Simulation summary

[PBEsol] Al₃In₂GaSe₆, nanosheet (remark: doubtful): VBM depth below vacuum = 5.86 eV
[r²SCAN] KNaH2Se2 in Pm: electron band mass = 0.33 m_e